Calculated properties

Experimentally, unstrained BaSi2 (orthorhombic BaSi2 type, Pnma) has a band gap of 1.3 eV (300 K, indirect).
Q: What does DFT-HSE06 give for BaSi₂ (barium disilicide) (space group #191) (-3% biaxial strain in the (11-20) plane)?
A: The calculated band gap is 0.0 eV.

Task: estimate the MACE-MPA-0 (machine-learned potential) result for Cs₆H₄IBr (space group #12).
Answer: shear modulus (Hill average) 6.43 GPa, Young's modulus (Hill average) 16.30 GPa, highest zone-centre vibration of the computed cell 608.9 cm⁻¹, energy of mixing from Cs3H2Br and Cs3H2I in the P-3m1 structure 2.128 meV/atom, Poisson's ratio (Hill average) 0.267 and longitudinal speed of sound in a polycrystal 2.369 km/s